- monoclinic SrIn2O4 (No. 11): LDA (remark: doubtful: it includes the strain energy of another functional's geometry) E_form -2.39 eV per atom
- orthorhombic ScTeSe (No. 63): rMS-RPBEl (remark: doubtful: it includes the strain energy of another functional's geometry) E_form -1.24 eV per atom
- Ga2O3 (Pbcn): r2SCAN+D3(BJ)-ATM E_form -2.05 eV per atom; vs experimental value: Ga2O3 (C2/m): formation enthalpy = -256 kcal/mol
- tetragonal Rb4NaAgLi2Te4 (No. 121): HSE06 E_form -1.05 eV per atom
- TiSnSe4 (C2/m): rVV10 E_form -0.64 eV per atom
- rhombohedral Ti3Ru4Zn (No. 166): N12 (remark: doubtful: it includes the strain energy of another functional's geometry) E_form -0.56 eV per atom
- tetragonal Ti5Fe4Ga (No. 123): r2SCAN-L (remark: doubtful: it includes the strain energy of another functional's geometry) E_form -0.35 eV per atom
- tetragonal CuGeP2 (No. 122): HSE06 (remark: doubtful: it includes the strain energy of another functional's geometry) E_form -0.01 eV per atom
- monoclinic In2SeS4 (No. 12): rev-vdW-DF2 E_form -0.39 eV per atom
- tetragonal Ta3W5 (No. 123): HSE06 (remark: doubtful: it includes the strain energy of another functional's geometry) E_form -0.12 eV per atom
- monoclinic SrYAuSe3 (No. 11): LDA (remark: doubtful: it includes the strain energy of another functional's geometry) E_form -1.50 eV per atom
- rhombohedral NiTeS2 (No. 166): LDA (remark: doubtful: it includes the strain energy of another functional's geometry) E_form -0.29 eV per atom
- monoclinic Au4Ag2CdSn2 (No. 8): PBEsol E_form -0.09 eV per atom
- orthorhombic Mg3Pd5AuZn3 (No. 44): optB88-vdW (remark: doubtful: it includes the strain energy of another functional's geometry) E_form -0.55 eV per atom
- tetragonal CaPb4TeSe4 (No. 87): PBEsol E_form -0.78 eV per atom
- monoclinic Fe2CoPt3 (No. 10): PBEsol E_form -0.16 eV per atom
- rhombohedral FrRuF6 (No. 166): HSE06 E_form -2.27 eV per atom
- monoclinic MgZn5STe4Se (No. 6): r²SCAN E_form -0.73 eV per atom
- tetragonal LaLu3O4Bi4S8 (No. 107): mBEEF (remark: doubtful: it includes the strain energy of another functional's geometry) E_form -1.79 eV per atom
- rhombohedral Ta4Nb2Al7 (No. 160): r²SCAN E_form -0.34 eV per atom
- orthorhombic Ag3GaAl2 (No. 59): r²SCAN E_form -0.02 eV per atom
- monoclinic InGa2AlP2N2 (No. 3): WC (remark: doubtful: it includes the strain energy of another functional's geometry) E_form -0.29 eV per atom
- orthorhombic LuPtAl (No. 62): r2SCAN+SOC (remark: doubtful: it includes the strain energy of another functional's geometry) E_form -1.26 eV per atom
- tetragonal LaPdAgSn2 (No. 129): HSE06 (remark: doubtful: it includes the strain energy of another functional's geometry) E_form -0.77 eV per atom